bare Cu(100), ordered monolayer of the phosphonic acid C11H25O3P (R-PO(OH)2 → RPO3H* + ½ H2, R = undecyl), 4.51 molecules per nm², 2 per cell by rev-vdW-DF2 (remark: this kind of calculation missed its lab check; such changes were mostly too negative) -> change in work function on coating -0.86 eV
(0001) face of bare ruthenium, ordered monolayer of the alkyne C20H38 (R-C≡CH → RCC* + ½ H2, R = octadecyl), 4.54 molecules per square nanometre, with 2 in the computational cell by optB88-vdW on rev-vdW-DF2 geometries (remark: this kind of calculation missed its lab check; such changes were mostly too negative; noisy by about 0.05 eV) -> change in work function on coating -1.33 eV
(110) face of bare tungsten, ordered monolayer of the thiol C11H22S (R-SH → RS* + ½ H2, R = undec-10-enyl), 4.04 molecules per square nanometre, with 2 in the computational cell by optB88-vdW on rev-vdW-DF2 geometries (remark: this kind of calculation missed its lab check; such changes were mostly too negative; noisy by about 0.05 eV) -> change in work function on coating -1.72 eV
bare α-Al2O3(0001), ordered monolayer of the phosphonic acid C2H7O3P (R-PO(OH)2 → RPO3H* + H*, R = ethyl, H* on a surface anion), 3.41 molecules per nm², 2 per cell by BEEF-vdW on rev-vdW-DF2 geometries (remark: this kind of calculation missed its lab check; such changes were mostly too negative; protons moved, so the layer isn't quite the equation's product; includes a rearrangement of the surface) -> change in work function on coating (the step in the vacuum level, with no band bending) -0.73 eV
(0001) face of bare cobalt, ordered monolayer of the thiol C11H24OS (R-SH → RS* + ½ H2, R = 11-hydroxyundecyl), 5.44 molecules per square nanometre, with 2 in the computational cell by r2SCAN+rVV10 on rev-vdW-DF2 geometries (remark: this kind of calculation missed its lab check; such changes were mostly too negative) -> change in work function on coating -2.02 eV
clean anatase TiO2(101) surface, ordered monolayer of the sulfonic acid C6H6O3S (R-SO3H → RSO3* + H*, R = phenyl, H* on a surface anion), 5.17 molecules per square nanometre, with 2 in the computational cell by r2SCAN+rVV10 on rev-vdW-DF2 geometries (remark: this kind of calculation missed its lab check; such changes were mostly too negative) -> change in work function on coating (the step in the vacuum level, with no band bending) -1.27 eV
bare m-HfO2(-111) surface, ordered monolayer of the carboxylic acid C5H10O2 (R-COOH → RCOO* + H*, R = butyl, H* on a surface anion), 4.58 molecules per square nanometre, with 2 in the computational cell by optB88-vdW on rev-vdW-DF2 geometries (remark: this kind of calculation missed its lab check; such changes were mostly too negative) -> change in work function on coating (the step in the vacuum level, with no band bending) -1.54 eV
(110) face of bare molybdenum, ordered monolayer of the carboxylic acid C3H6O2 (R-COOH → RCOO* + ½ H2, R = ethyl), 4.09 molecules per square nanometre, with 2 in the computational cell by rev-vdW-DF2 (remark: this kind of calculation missed its lab check; such changes were mostly too negative; a carboxylate has bent over, and binds through its carbon too) -> change in work function on coating -0.89 eV
(111) face of bare silver, ordered monolayer of the thiol C18H38S (R-SH → RS* + ½ H2, R = octadecyl), 4.63 molecules per square nanometre, with 1 in the computational cell by r2SCAN+rVV10 on rev-vdW-DF2 geometries (remark: this kind of calculation missed its lab check; without the metal adatoms that real thiolates bind; such changes were mostly too negative) -> change in work function on coating -0.47 eV
(111) face of bare gold, ordered monolayer of the thiol C11H25NS (R-SH → RS* + ½ H2, R = 11-aminoundecyl), 4.58 molecules per square nanometre, with 1 in the computational cell by BEEF-vdW on rev-vdW-DF2 geometries (remark: this kind of calculation missed its lab check; without the metal adatoms that real thiolates bind; such changes were mostly too negative; without the herringbone reconstruction) -> change in work function on coating -1.72 eV
bare Cu2O(111), ordered monolayer of the thiol C8H18S (R-SH → RS* + H*, R = octyl, H* on a surface anion), 4.84 molecules per nm², 3 per cell by r2SCAN+rVV10 on rev-vdW-DF2 geometries (remark: this kind of calculation missed its lab check; such changes were mostly too negative; a non-stoichiometric surface may be more stable; the molecules pull a cation off the surface, and may etch it) -> change in work function on coating (the step in the vacuum level, with no band bending) -1.60 eV